Calculated properties

1. BIr₆Ta₂ (Fm3̄m): r2SCAN ΔEf -0.6 eV atom⁻¹
2. Hf5Al3C (P63/mcm): r2SCAN ΔEf -0.5 eV atom⁻¹
3. CdInNa₂ (F4̄3m): r2SCAN ΔEf -0.2 eV atom⁻¹
4. Cu₂Ga₂Se₃Te (C2): r2SCAN ΔEf -0.5 eV atom⁻¹
5. S₃SbSc₄ (P6₃/mmc): r2SCAN+rVV10 ΔEf -1.9 eV atom⁻¹
6. O₄TeZn (P2₁/c): r2SCAN+rVV10 ΔEf -1.3 eV atom⁻¹
7. AsCoV (Pnma): PBEsol ΔEf -0.5 eV atom⁻¹
8. Mn3SnC (Pm-3m): r2SCAN ΔEf -0.1 eV atom⁻¹